DFT results

DFT (r2SCAN) predicts that F₁₀RbY₃ (P6₃mc, No. 186) has a basal-plane hole effective mass of 46 mₑ.
DFT (r2SCAN) predicts that Sc3FeGe3 (C2/m) has an average net Bader charge per Sc atom of 1.50 e, an average net Bader charge per Fe atom of -0.29 e and an average net Bader charge per Ge atom of -1.41 e.